crystal	symmetry	system	theory	remark	result
Ti2InC	#194	(10-10) single crystal, in-plane transport perpendicular to [-12-10], fully diffuse surface scattering (p = 0)	r²SCAN + a Boltzmann size-effect model	not checked against measurements; its bulk resistivity comes from a calculation that missed its lab check	thin-film resistivity at 295 K (5 nm thick) 93.3 μΩ cm; thin-film resistivity at 295 K (10 nm thick) 72.3 μΩ cm; thin-film resistivity at 295 K (20 nm thick) 59.0 μΩ cm
reaction Ir(MeCp)(chd)* + O* → Ir(chd)* + cyclo[C(CH3)(O)CHCHCHCH]* on Ir(111)	-	chd: 1,3-cyclohexadiene	harmonic transition-state theory on optB88-vdW//rev-vdW-DF2	the same calculation in rev-vdW-DF2 missed its lab check on barriers; the path may rise further; only an estimate, as no saddle converged	log10 of the forward rate constant in s⁻¹ (200 °C, per site at unit coverages) 5.9; log10 of the forward rate constant in s⁻¹ (300 °C, per site at unit coverages) 7.1; log10 of the forward rate constant in s⁻¹ (400 °C, per site at unit coverages) 7.9; log10 of the backward rate constant in s⁻¹ (300 °C, per site at unit coverages) -13.5
the aqueous cleavage of the Si-Si bond of Si(SiH3)2(OH)-SiH3 (a cluster model of silicon) by water	-	no further explicit waters, etchant at 1 mol/L, direct path with no adduct	PBE0-D3(BJ)/SMD//B3LYP-D4	this method missed its lab check; the change with temperature is unreliable	log10 of the Eyring rate per bond in s⁻¹ (80 °C, in pure water) -10.0; log10 of the Eyring rate per bond in s⁻¹ (160 °C, in pure water) -6.6
amorphous HfO2 with 6.7 OH/nm²	-	reaction O-H* + Hf(NEtMe)4 → O-Hf(NEtMe)3* + HNEtMe (Hf(NEtMe)4 = tetrakis(ethylmethylamido)hafnium) at a full inhibitor layer of butanethiol (bound by BuSH + OH* → C4H9S* + H2O; 3.3 per nm²), 1.19 nm² slab cell, gas phase at 10 Pa	transition-state theory on rev-vdW-DF2//r²SCAN+rVV10	not checked against measurements; a surface atom is drawn up, over an unknown barrier; from a constrained structure, not a true saddle; one patch of a glass that a learned potential made; the separated products may be too high; with estimated vibrations	log10 of the net rate per site in s⁻¹, ignoring competing reactions (150 °C) -17.0; log10 of the net rate per site in s⁻¹, ignoring competing reactions (250 °C) -15.2; log10 of the net rate per site in s⁻¹, ignoring competing reactions (350 °C) -13.9
ZnInGaO4	#160	In-site P (PIn), ordered cell, defect charge +2, defect density 1e20 cm⁻³, scattering by free carriers not included	PBEsol (partly with r²SCAN force constants) + T-matrix and Boltzmann transport	the same calculation in r2SCAN missed its lab check on dopants that give free carriers; the defect's scattering is probably a little low; the real, disordered material conducts heat much less well	mean phonon-defect scattering rate from the force-constant change alone (0.5 THz) 0.022 ns⁻¹; mean phonon-defect scattering rate from the force-constant change alone (1 THz) 0.36 ns⁻¹; mean phonon-defect scattering rate from the force-constant change alone (1.5 THz) 2.1 ns⁻¹; mean phonon-defect scattering rate from the force-constant change alone (2 THz) 10 ns⁻¹; mean phonon-defect scattering rate from the force-constant change alone (3 THz) 76 ns⁻¹; mean phonon-defect scattering rate from the force-constant change alone (4 THz) 88 ns⁻¹
gaseous Se(NH2)(OiPr)	-	name: amido(isopropoxo)selenium	ωB97X-D3(BJ)	-	Hirshfeld charge on the Se atom 0.17 e; Hirshfeld charge on the amido ligand -0.03 e; Hirshfeld charge on the isopropoxo ligand -0.14 e
amorphous SiO2 with 4.1 OH/nm²	-	reaction O-H* + SiCl4 → O-SiCl3* + HCl, 1.45 nm² supercell	r²SCAN+rVV10	one patch of a glass that a learned potential made; the slab has a lower form	lower bound on the transition state's imaginary frequency 45 cm-1; zero-point correction to the transition-state energy (relative to the separated reactants) -0.02 eV
Sn in place of one Ni atom 3.8 Å below the Ni-terminated δ-Ni2Si(100) surface	-	axes b < a < c, Sn relaxes off the site	r²SCAN+rVV10 on rescaled rev-vdW-DF2 geometries	the same calculation in rev-vdW-DF2 missed its lab check on pure metals; the clean slab may be magnetic; a host atom moved far off its site	substitution energy (Sn taken from solid α-Sn, Ni returned to ferromagnetic solid Ni) 2.60 eV
aqueous [Ga(OH)3-NH2]⁻	-	prior to attack on the bond marked by the dash	ωB97M-V/SMD//B3LYP-D4	continuum solvation is poor at so high a charge	Ga-N Wiberg bond order (bond to the leaving group) 0.75; intrinsic atomic orbital charge on the central Ga 1.28 e; intrinsic atomic orbital charge on the leaving N -1.07 e; HOMO energy -9.081 eV; LUMO energy (may be a diffuse state) 0.634 eV
wurtzite GaN	#186	Ga-site Os (OsGa), overall spin moment 1 μB when the defect charge is +2, 0 μB when it is +1	HSE06 hybrid DFT	such energies were too low in their lab check	vertical emission energy if radiative (electron capture at charge +2) 1.68 eV; vertical photoionization energy (electron release from charge +1) 2.70 eV; vertical emission energy if radiative (hole capture at charge +1) 0.51 eV; vertical photoionization energy (hole release from charge +2) 1.54 eV
gaseous Sn(iPr)(NMe2)2⁺	-	singlet, cation of: bis(dimethylamido)(isopropyl)tin	ωB97X-D3(BJ)	-	Sn-C distance (center to ligand) 2.126 Å; Sn-N distance (center to ligand) 1.942 Å; C-Sn-N angle 122 degrees; N-Sn-N angle 116 degrees
gaseous OsOCl4	-	name: tetrachlorooxoosmium	binary-encounter-Bethe (BEB) theory on Hartree-Fock orbitals with an ωB97M-V threshold	not checked against measurements; its ionization threshold is unsure; Hartree-Fock's electronic state may differ from DFT's	total electron-impact ionization cross section at 12 eV 0.185 Å²; total electron-impact ionization cross section at 15 eV 1.51 Å²; total electron-impact ionization cross section at 20 eV 5.18 Å²; total electron-impact ionization cross section at 30 eV 10.7 Å²; total electron-impact ionization cross section at 50 eV 15.6 Å²; total electron-impact ionization cross section at 70 eV 16.7 Å²
anatase TiO2:V,N (1 V replacing Ti, 1 N replacing O, 8-formula-unit cell)	-	stress-free, lowest-energy arrangement identified	DFT (PBEsol)	the same calculation in r2SCAN+rVV10 missed its lab check; these methods wrongly put other TiO2 phases below rutile	energy relative to the rutile phase -50.8 meV per formula unit
Ge in place of one Si atom in the top plane of the Si-terminated IrSi(011) surface	-	axes b < a < c	BEEF-vdW on rescaled rev-vdW-DF2 geometries	the same calculation in rev-vdW-DF2 missed its lab check on pure metals	substitution energy (Ge taken from solid Ge, Si returned to solid Si) 0.25 eV; segregation energy (from the like site 4.5 Å deep, negative if this site is favored) -0.65 eV
interstitial Sn in amorphous Ta4N5	-	largest interstitial voids as initial sites, relaxed, arithmetic mean over sites	r2SCAN meta-GGA	a learned potential made the glass	Bader charge of Sn (at rest) 0.17 e; Bader volume of Sn (at rest) 20.3 Å³; magnetic moment of Sn (at rest) 0.0 μB; distance from Sn to its nearest atom (at rest) 2.41 Å
gaseous GaMe2I	-	name: iododimethylgallium	CCSD(T)//ωB97X-D3(BJ)	not checked against measurements	adiabatic ionization energy 8.78 eV; adiabatic electron affinity 0.67 eV